Simulation summary

Compound; Space group; System; Theory; Result
CsLaSe2O8; P-3m1, no. 164; -; DFT (r2SCAN); ΔEf -1.68 eV per atom
ScTl2InCl6; R3, no. 146; under uniaxial strain of -3% in the [1-100] direction; DFT-PBEsol; calculated VBM–CBM gap 2.53 eV
Zr2Co2Ag; Immm, no. 71; biaxial ε∥ = -0.75%, (001) plane; DFT-PBEsol; average volume per atom 15.8 A^3/atom
Ba2LaTaO6; C2/m, no. 12; -; DFT-PBEsol; lowest zone-centre optic mode frequency (negative when imaginary) 65.46 1/cm
LaNaOS; P4/nmm; -; DFT-PBEsol; "c13 37.26 GPa; c33 92.73 GPa; c44 22.47 GPa; isotropic Poisson ratio (VRH) 0.283; longitudinal acoustic velocity (polycrystalline average) 4.819 km s⁻¹; shear sound speed (polycrystalline) 2.649 km s⁻¹"
BaIrBr6; R-3m; -; v2-sregTM; density of states N(E) averaged over approximately EF ± 0.2 eV 0.840 states/eV per atom
NbWRhAl; P4mm, no. 99; -; LAK; "density of states N(E) averaged over approximately EF ± 0.2 eV 0.728 states/eV per atom; average band velocity magnitude at EF 3.222 10⁵ m/s"
In6Al2O; Fm-3m; -; hybrid DFT (HSE06); lowest zone-centre optic mode frequency (negative when imaginary) -41.49 1/cm